Relaxed structures from a DFT study of a free-standing (101) film of 6 cation layers cut from tetragonal (P42/nmc) HfO2; indexed on a 3.6 × 3.6 × 5.2 Å cell, with 2 H2O taken up on each face, doped with 1 Ti for Hf per 45 Å² cell

They can include metastable forms, forms that only their symmetry keeps from distorting, and reference structures, such as a clean host or a free molecule. Many lattices were held, and may come from another functional. Learned potentials proposed many of the starting structures, and made any amorphous part.

A film (8 H, 23 Hf, 52 O and 1 Ti atoms), relaxed in r2SCAN+rVV10:
84
Lattice="7.1306 0 0 3.5653 6.2695 0 0 0 34.1" pbc="T T F"
H 1.564 1.564 7.008
H 5.065 0.64 7.271
O 5.737 1.106 7.777
O 2.001 1.938 7.775
H 6.989 0.185 8.017
H 8.962 3.333 8.172
O 4.163 5.994 8.519
O 8.889 4.161 8.781
O 5.294 3.552 9.133
O 3.627 0.093 9.207
Hf 1.803 1.107 9.636
Hf 5.182 1.479 9.694
Hf 7.02 4.401 9.706
Hf 3.574 4.502 9.866
O 7.207 2.159 10.097
O 3.336 2.413 10.277
O 9.391 5.956 10.64
O 5.304 5.582 10.699
O 7.417 4.28 11.642
O 5.283 1.788 11.978
O 3.601 4.325 11.982
O 1.737 1.509 12.075
Hf 8.933 5.556 12.608
Hf 3.45 2.407 12.656
Hf 7.117 2.477 12.675
Hf 5.247 5.663 12.749
O 3.592 0.155 13.196
O 7.052 0.283 13.289
O 8.878 3.7 13.544
O 5.583 3.794 13.564
O 3.498 2.292 14.708
O 7.238 2.31 14.763
O 8.934 5.78 15.005
O 5.343 5.948 14.992
Hf 3.631 0.419 15.559
Hf 7.098 0.448 15.639
Hf 8.923 3.547 15.625
Hf 5.427 3.583 15.579
O 3.644 4.384 16.163
O 7.137 4.482 16.192
O 5.367 1.727 16.371
O 1.69 1.691 16.666
O 6.767 0.143 17.622
O 3.7 0.353 17.581
O 5.445 3.733 17.947
O 8.931 3.906 17.927
Hf 3.667 4.622 18.437
Hf 5.384 1.516 18.483
Ti 1.911 1.636 18.549
Hf 7.178 4.789 18.487
O 3.554 2.457 19.039
O 7.3 2.198 19.108
O 5.351 6.094 19.146
O 8.61 6.019 19.559
O 6.697 4.368 20.449
O 3.635 4.689 20.47
O 1.98 1.721 20.802
O 5.363 1.903 20.95
Hf 7.326 2.621 21.318
Hf 5.421 5.844 21.286
Hf 3.602 2.829 21.484
Hf 9.069 5.974 21.526
O 7.276 0.559 22.035
O 8.896 4.002 22.027
O 3.617 0.115 22.183
O 4.944 4.164 22.495
O 3.063 2.344 23.401
O 7.16 2.799 23.36
O 9.178 5.927 23.79
Hf 8.916 3.835 24.199
O 5.274 6.183 24.199
Hf 3.732 0.588 24.428
Hf 5.469 3.99 24.396
Hf 7.12 0.993 24.465
O 5.277 2.004 24.849
O 7.236 4.791 24.967
O 3.575 4.16 25.311
O 8.32 2.367 25.566
H 3.47 4.999 25.897
H 1.934 1.906 26.067
O 6.803 0.139 26.302
O 3.194 1.018 26.337
H 3.865 1.516 26.813
H 7.218 0.49 27.092
